Computed values

| Compound | Case | Method | Remark | Result |
|---|---|---|---|---|
| adsorbate-free Pd(111) surface | ordered monolayer of the amine C12H27N (R-NH2 → RNH2*, R = dodecyl) | r2SCAN+rVV10 on rev-vdW-DF2 geometries | not checked against measurements; r2SCAN+rVV10's magnetism here may be an artefact; a small difference, which magnifies errors | reaction energy per added molecule (on going from 3.81 to 4.36 per nm², negative if favourable) -1.1 eV; reaction energy per added molecule (on going from 4.36 to 5.09 per nm², negative if favourable) -1.0 eV |
| bare w-ZnO(101̄0) | ordered monolayer of the phosphonic acid C2H7O3P (R-PO(OH)2 → RPO3H* + H*, R = ethyl, H* on a surface anion) | rev-vdW-DF2 | not checked against measurements; a small difference, which magnifies errors; at one density or more, a proton has passed between the heads, so the equation gives their average form | reaction energy per added molecule (on going from 2.98 to 3.98 per nm², negative if favourable) -1.8 eV |